a mean-field microkinetic model on RPBE//rev-vdW-DF2 (worse than guessing on published processes) predicts that the thermal ALD process for CoSi2 with Co2(CO)8 as the first precursor and SiH3Cl as the second reactant on Si-terminated CoSi2(111) (doses: 10 Pa for 2 s then 100 Pa for 10 s, with 5 s purges) (remark: this model missed its lab check; growth from the precursor alone may be false; the model has no sink for the precursor's carbon, so any that stays limits growth; some by-products' volatility is assumed; self-limited growth, off the film's composition) has a net Co atom uptake per ALD cycle at 300 °C of 0.32 atoms/nm² and a net Si atom uptake per ALD cycle at 300 °C of 0.32 atoms/nm².